In in place of one Ti atom 4.2 Å below the TiN(100) surface; rev-vdW-DF2; In height above the topmost atoms of the clean surface -4.25 Å; off-site relaxation distance of indium 0.00 Å; nearest-neighbor In–N distance 2.17 Å; net Bader charge of In 1.57 e; maximum host-atom displacement 0.13 Å
In in place of one Ta atom 0.6 Å below the N-terminated ε-TaN(10-11) surface, In relaxes off the site; rev-vdW-DF2; In height above the topmost atoms of the clean surface 0.49 Å; off-site relaxation distance of indium 1.11 Å; nearest-neighbor In–N distance 2.30 Å; net Bader charge of In 0.59 e; maximum host-atom displacement 0.17 Å